Computed values

- ordered Hf0.5Zr0.5O2 in No. 7, Y substituting for Hf adjacent to Ta substituting for Hf, atomically ordered alloy, global-minimum geometry for each charge state q: HSE06 (remark: not checked against measurements) trace of the relaxation volume tensor for q = -1, EF at the VBM 5.1 Å³, relaxation volume for q = -1, EF at the CBM 3.3 Å³
- hexagonal lanthanum oxide in No. 164, O vacancy defect adjacent to Hf substituting for La, ground-state structure at each charge state q: HSE06 (remark: not checked against measurements) trace of the relaxation volume tensor for q = +2, EF at the VBM -7.2 Å³, relaxation volume for q = +2, EF at the CBM -5.6 Å³
- rutile germanium dioxide, Rh substituting for Ge, ground-state structure at each charge state q: HSE06 (remark: not checked against measurements) trace of the relaxation volume tensor for q = +1, EF at the VBM 3.3 Å³, relaxation volume for q = +1, EF at the CBM 11.8 Å³
- 4H-silicon carbide in No. 186, interstitial N atom adjacent to As substituting for Si, ground-state structure at each charge state q: HSE06 (remark: the pair may not be bound; not checked against measurements) trace of the relaxation volume tensor for q = +2, EF at the VBM 12.7 Å³, relaxation volume for q = +2, EF at the CBM 13.4 Å³, sensitivity of the defect formation energy to biaxial tensile strain in the (001) plane, charge state +2, electron chemical potential at the VBM -414 meV/%, rate of change of the formation energy with uniaxial-stress tensile strain along [100], q = +2, Fermi energy at the valence band edge, lowest value over orientations -212 meV/%, upper limit over orientations of the formation energy vs. tensile strain slope, uniaxial stress along [100], charge +2, Fermi energy at the valence band edge -70 meV/%
- zinc blende gallium phosphide, N substituting for P adjacent to Mg substituting for Ga, ground-state structure at each charge state q: HSE06 (remark: not checked against measurements) trace of the relaxation volume tensor for q = -1, EF at the VBM -16.6 Å³, relaxation volume for q = -1, EF at the CBM -13.5 Å³, sensitivity of the defect formation energy to biaxial tensile strain in the (001) plane, charge state -1, electron chemical potential at the VBM 104 meV/%, rate of change of the formation energy with uniaxial-stress tensile strain along [110], q = -1, Fermi energy at the valence band edge, lowest value over orientations 41 meV/%, upper limit over orientations of the formation energy vs. tensile strain slope, uniaxial stress along [110], charge -1, Fermi energy at the valence band edge 60 meV/%
- wurtzite aluminum nitride in No. 186, Y substituting for Al adjacent to Li substituting for Al, ground-state structure at each charge state q: HSE06 (remark: not checked against measurements) trace of the relaxation volume tensor for q = -1, EF at the VBM 14.3 Å³, relaxation volume for q = -1, EF at the CBM 7.3 Å³, sensitivity of the defect formation energy to biaxial tensile strain in the (001) plane, charge state -1, electron chemical potential at the VBM -552 meV/%, rate of change of the formation energy with uniaxial-stress tensile strain along [100], q = -1, Fermi energy at the valence band edge, lowest value over orientations -200 meV/%, upper limit over orientations of the formation energy vs. tensile strain slope, uniaxial stress along [100], charge -1, Fermi energy at the valence band edge -188 meV/%
- alpha-alumina in No. 167, Ge substituting for Al adjacent to C substituting for O, ground-state structure at each charge state q: r2SCAN (remark: not checked against measurements) trace of the relaxation volume tensor for q = -1, EF at the VBM 9.1 Å³, relaxation volume for q = -1, EF at the CBM 1.2 Å³, sensitivity of the defect formation energy to biaxial tensile strain in the (001) plane, charge state -1, electron chemical potential at the VBM -336 meV/%, rate of change of the formation energy with uniaxial-stress tensile strain along [100], q = -1, Fermi energy at the valence band edge, lowest value over orientations -140 meV/%, upper limit over orientations of the formation energy vs. tensile strain slope, uniaxial stress along [100], charge -1, Fermi energy at the valence band edge -103 meV/%
- baddeleyite (zirconia), Si substituting for Zr adjacent to N substituting for O, ground-state structure at each charge state q: HSE06 (remark: not checked against measurements) trace of the relaxation volume tensor for q = +2, EF at the VBM 2.9 Å³, relaxation volume for q = +2, EF at the CBM 1.7 Å³
- c-boron nitride, N vacancy defect adjacent to Si substituting for B, ground-state structure at each charge state q: HSE06 (remark: not checked against measurements) relaxation volume in charge state 0 3.1 Å³, slope of the defect formation energy versus biaxial strain in the (001) plane (tensile positive) for charge state 0 -123 meV/%, rate of change of the formation energy with uniaxial-stress tensile strain along [110], q = 0, lowest value over orientations -166 meV/%, rate of change of the formation energy with uniaxial-stress tensile strain along [110], q = 0, highest value over orientations 42 meV/%
- bixbyite indium oxide in No. 206, Mo substituting for In adjacent to Ga substituting for In, ground-state structure at each charge state q: HSE06 (remark: not checked against measurements) trace of the relaxation volume tensor for q = +1, EF at the VBM -12.1 Å³, relaxation volume for q = +1, EF at the CBM -6.2 Å³
- cubic scandium oxide, Sc vacancy defect adjacent to Zn substituting for Sc, minimum-energy geometry along the jump path: r2SCAN (remark: the pair may not be bound; a rival form or path lies close; an unsure charge correction; not checked against measurements) trace of the relaxation volume tensor for q = -4, EF at the VBM 11.7 Å³, relaxation volume for q = -4, EF at the CBM 6.4 Å³
- zinc blende ZnSe in No. 216, Zn vacancy defect adjacent to a Zn vacancy defect, ground-state structure at each charge state q: HSE06 (remark: the pair may not be bound; not checked against measurements) trace of the relaxation volume tensor for q = -3, EF at the VBM -18.1 Å³, relaxation volume for q = -3, EF at the CBM -52.8 Å³, min. slope of formation energy vs. (001) biaxial tensile strain across orientational variants of the defect, q = -3, EF = VBM 54 meV/%, maximum dE_f/dε over defect orientations for biaxial tensile strain in the (001) plane, q = -3, EF at the VBM 71 meV/%, rate of change of the formation energy with uniaxial-stress tensile strain along [110], q = -3, Fermi energy at the valence band edge, lowest value over orientations 18 meV/%, upper limit over orientations of the formation energy vs. tensile strain slope, uniaxial stress along [110], charge -3, Fermi energy at the valence band edge 53 meV/%
- cobalt monosilicide in No. 198, He_i diffusion, rate-limiting transition state for 3D diffusion, He with 1 Co and 1 Si neighbors: r2SCAN (remark: rough, from a coarse k-mesh) relaxation volume ΔV_rel 10.2 Å³
- rhombohedral LaAlO3 in R-3c, interstitial Cr, in the lowest form on its migration path: r2SCAN (remark: rough, as the host's stress is far from linear; a rival form or path lies close; not checked against measurements) trace of the relaxation volume tensor for q = +2, EF at the VBM 18.0 Å³, relaxation volume for q = +2, EF at the CBM 16.1 Å³
- ruthenium dioxide in No. 136, F_i diffusion, highest saddle point on the [001] migration path, F adjacent to 2 Ru and 6 O: r2SCAN (remark: run without spin, though r2SCAN would give the crystal moments; rough, from a coarse k-mesh) relaxation volume ΔV_rel 1.9 Å³
- hafnon (hafnium silicate), B substituting for Si adjacent to Al substituting for Si, ground-state structure at each charge state q: HSEsol (remark: the pair may not be bound; not checked against measurements) trace of the relaxation volume tensor for q = -2, EF at the VBM -0.9 Å³, relaxation volume for q = -2, EF at the CBM -8.1 Å³, sensitivity of the defect formation energy to biaxial tensile strain in the (001) plane, charge state -2, electron chemical potential at the VBM 48 meV/%, rate of change of the formation energy with uniaxial-stress tensile strain along [100], q = -2, Fermi energy at the valence band edge, lowest value over orientations 22 meV/%, upper limit over orientations of the formation energy vs. tensile strain slope, uniaxial stress along [100], charge -2, Fermi energy at the valence band edge 24 meV/%
- MgO in Fm-3m, Ga on Mg's site next to Li on Mg's site, in its lowest form at each charge: HSE06 (remark: the pair may not be bound; not checked against measurements) trace of the relaxation volume tensor for q = -2, EF at the VBM 16.5 Å³, relaxation volume for q = -2, EF at the CBM -4.2 Å³, min. slope of formation energy vs. (001) biaxial tensile strain across orientational variants of the defect, q = -2, EF = VBM -234 meV/%, maximum dE_f/dε over defect orientations for biaxial tensile strain in the (001) plane, q = -2, EF at the VBM -232 meV/%, rate of change of the formation energy with uniaxial-stress tensile strain along [110], q = -2, Fermi energy at the valence band edge, lowest value over orientations -119 meV/%, upper limit over orientations of the formation energy vs. tensile strain slope, uniaxial stress along [110], charge -2, Fermi energy at the valence band edge -102 meV/%
- wurtzite zinc oxide, N substituting for O adjacent to Ga substituting for Zn, ground-state structure at each charge state q: HSEsol (remark: not checked against measurements) trace of the relaxation volume tensor for q = +1, EF at the VBM 2.0 Å³, relaxation volume for q = +1, EF at the CBM 4.3 Å³, sensitivity of the defect formation energy to biaxial tensile strain in the (001) plane, charge state +1, electron chemical potential at the VBM -74 meV/%, rate of change of the formation energy with uniaxial-stress tensile strain along [100], q = +1, Fermi energy at the valence band edge, lowest value over orientations -22 meV/%, upper limit over orientations of the formation energy vs. tensile strain slope, uniaxial stress along [100], charge +1, Fermi energy at the valence band edge -19 meV/%
- rock salt zirconium nitride, Zr vacancy defect adjacent to Nb substituting for Zr, minimum-energy geometry along the jump path: r2SCAN (remark: a rival form or path lies close; not checked against measurements) relaxation volume ΔV_rel -5.7 Å³
- diamond cubic silicon, S at a substitutional site adjacent to As at a substitutional site, ground-state structure at each charge state q: r2SCAN trace of the relaxation volume tensor for q = +1, EF at the VBM 3.7 Å³, relaxation volume for q = +1, EF at the CBM 0.9 Å³, sensitivity of the defect formation energy to biaxial tensile strain in the (001) plane, charge state +1, electron chemical potential at the VBM -28 meV/%, rate of change of the formation energy with uniaxial-stress tensile strain along [110], q = +1, Fermi energy at the valence band edge, lowest value over orientations -73 meV/%, upper limit over orientations of the formation energy vs. tensile strain slope, uniaxial stress along [110], charge +1, Fermi energy at the valence band edge 46 meV/%
- bcc tantalum, Sn at a substitutional site: r2SCAN (remark: the same calculation in PBEsol missed its lab check) relaxation volume ΔV_rel 3.0 Å³, rate of change of formation energy with (110) in-plane biaxial tensile strain -36 meV/%, ∂E_form/∂ε for [100] uniaxial loading with free lateral relaxation, tensile strain positive -9 meV/%
- beta-Si3N4 in P63/m, C on N's site next to Mg on Si's site, in its lowest form at each charge: r2SCAN (remark: the pair may not be bound; not checked against measurements) trace of the relaxation volume tensor for q = -2, EF at the VBM 13.6 Å³, relaxation volume for q = -2, EF at the CBM 8.9 Å³
- zinc blende indium phosphide in No. 216, Se substituting for P, ground-state structure at each charge state q: HSE06 trace of the relaxation volume tensor for q = +1, EF at the VBM 8.7 Å³, relaxation volume for q = +1, EF at the CBM 22.9 Å³, sensitivity of the defect formation energy to biaxial tensile strain in the (001) plane, charge state +1, electron chemical potential at the VBM -35 meV/%, dE_f/dε (uniaxial stress ∥ [110], tensile ε > 0, q = +1, EF = E_VBM) -17 meV/%
- zinc-blende GaAs in F-43m, Sn on Ga's site next to a vacancy of As, in its lowest form at each charge: DD-r2SCAN trace of the relaxation volume tensor for q = +2, EF at the VBM 10.2 Å³, relaxation volume for q = +2, EF at the CBM 46.7 Å³, sensitivity of the defect formation energy to biaxial tensile strain in the (001) plane, charge state +2, electron chemical potential at the VBM -55 meV/%, rate of change of the formation energy with uniaxial-stress tensile strain along [110], q = +2, Fermi energy at the valence band edge, lowest value over orientations -39 meV/%, upper limit over orientations of the formation energy vs. tensile strain slope, uniaxial stress along [110], charge +2, Fermi energy at the valence band edge -15 meV/%